Computed values

We ran TASK on an As dangling bond (backed by two Ga and one As) with added F near the interface of Al2O3 on As-terminated GaAs(001) (1.2 Å deep in GaAs, measured from interface 2, its As-terminated (001) bottom face adjoining Al2O3) (remark: one site in one model; a metastable level in HSE06; a lower structure may be missing; the passivant doesn't stay bonded at the defect; the defect moves or rebonds away from this site; the same calculation in HSE06 missed its lab check) and found that its defect transition level (0/-1) above E_V of GaAs is 0.65 eV.

We ran r2SCAN on an Ga3-coordinated O that takes the place of an As dangling-bond atom near the interface of HfO2 deposited on GaAs(110) (d = 1.1 Å from interface 2 into GaAs, lower GaAs(110)/HfO2 interface) (remark: one site in one model; a metastable level in HSE06; includes a wider rearrangement of the stack; the carrier is trapped on other atoms nearby; the same calculation in HSE06 missed its lab check) and found that its defect transition level (0/-1) above E_V of GaAs is 0.67 eV.

We ran HISS on P-vacancy defect near the interface of a pseudomorphically strained In0.5Ga0.5P epilayer on GaAs(001) (z = 3.5 Å into In0.5Ga0.5P, with z = 0 at interface 1, site surrounded by 2 Ga and 2 In nearest neighbours) (remark: one site in one model; the same calculation in HSE06 missed its lab check) and found that its defect transition level (+1/0) above E_V of GaAs is 1.05 eV and its defect transition level (0/-1) above E_V of GaAs is 1.21 eV.

When an As vacancy near the interface of Al0.25Ga0.75As strained in-plane to the GaAs(001) lattice (in GaAs, 9.2 Å from interface 1, bonded to 4 Ga atoms) is calculated with TASK (remark: one site in one model; a metastable level in HSE06; the same calculation in HSE06 missed its lab check), the defect transition level (+1/0) above E_V of GaAs is 0.68 eV and the defect transition level (0/-1) above E_V of GaAs is 0.58 eV.